Simulation summary

r²SCAN + one-dimensional multiphonon theory with HSE06 coupling gives an interstitial Cr atom complexed with substitutional Zn in elemental silicon (overall spin moment 3 μB when the defect charge is +1, 4 μB when it is 0) (remark: from an extrapolated curve; other routes probably dominate; such values missed their lab check badly, and real capture can be far faster) a direct NMP electron capture cross section, 300 K, charge state +1 of 3e-22 cm².
r²SCAN predicts that an interstitial C atom in monoclinic zirconium oxide [P2$_{1}$/c, monoclinic] (total magnetization (μB): 1 for q = -3, 0 for q = -4, metastable minimum for q = -4) (remark: one charge is never the lowest (negative U); the same atoms are lower as another defect; the host also self-traps holes; from an extrapolated curve; such barriers missed their lab check, and real ones can be far lower) has a ΔE$_{b}$ for hole capture, q = -4 (classical, from potential energy curves along the configuration coordinate) of 1.53 eV.
r²SCAN with HSE06 band edges gives a Sc atom occupying a Ge lattice site in alpha-quartz germanium oxide [P3$_{1}$21, trigonal] (each chemical potential set to the energy per atom of the pure element) (remark: not checked against measurements) a midgap formation energy of -2.56 eV and a most stable charge state with the Fermi level at midgap of -1 e.
HSE06 predicts that a Ti atom occupying a Hf lattice site complexed with a Ga atom occupying a Hf lattice site in ordered Hf$_{0.5}$Zr$_{0.5}$O$_{2}$ [Pc, monoclinic] (polar orthorhombic phase, Hf and Zr in alternate (001) planes, charge 0, spin 1/2, about C1 symmetry, nucleus: Zr with 7 O at 2.03 to 2.25 Å, 2.18 Å from the atom with the most spin) (remark: not checked against measurements; a lower, rearranged state exists) has a quadrupole interaction constant eQV_zz/h for zirconium-91 of -24.7 MHz and an EFG asymmetry parameter η of 0.70.
r²SCAN ΔSCF on r²SCAN+rVV10 geometries predicts that a Br atom (in Br5Ta; bonded to Ta; accepting 2 H bonds from O; one of 5 alike) of reacted TaBr5 (turned into Br5HOTa (with OH from the slab, with no bond to the surface)) on hydroxyl-covered (0001) face of alpha-Al$_{2}$O$_{3}$ bearing 15.3 bridged OH groups per square nanometre (adsorbed at an areal density of 0.73/nm²) (remark: its lab check passed, but had no case like this; other products may be lower) has a binding energy E$_{b}$ of the bromine 3d5/2 level with respect to the vacuum level of the surface without adsorbates (calibrated to one measured line) of 73.03 eV.
HSE06 on r²SCAN+rVV10 geometries gives monoclinic (P21/c) HfO2 with La on 9.38% of the cation sites and V on 9.38% of the cation sites (stress-free, one quasi-random Hf26La3V3O64 cell) (remark: not checked against measurements; the polar phase is strongly distorted) a highest occupied state relative to that of the ferroelectric Pca2_1 phase (anion alignment) of 0.02 eV and a CBM relative to the polar Pca21 phase's CBM, anion-aligned of -0.08 eV.
r²SCAN gives an interstitial N atom in Ni$_{2}$Al$_{3}$ intermetallic [P$\bar{3}$m1, trigonal] (lowest-energy site, N coordinated by 4 Al, host Ni atoms relaxed off their lattice sites) a Bader charge on N of -2.38 e and a Bader atomic volume of nitrogen of 17.0 Å^3.
LAK on r²SCAN geometries predicts that ZnSe (F-43m) with I on 3.12% of the Se sites (6.9×10²⁰ cm⁻³) (periodic array of neutral dopants, at the undoped r2SCAN lattice, no spin-orbit coupling) (remark: not checked against measurements; the sampled k-points may miss some valleys) has an electron Fermi energy referenced to the conduction band edge of 1.059 eV.